tetragonal strontium diazenide (space group #139) was studied in r2SCAN meta-GGA, where its average volume per atom equals 15.4 Å³ per atom. cubic potassium copper aluminum fluoride K$_{2}$CuAlF$_{6}$ (space group #225) was studied in r2SCAN meta-GGA, where its average volume per atom equals 13.1 Å³ per atom.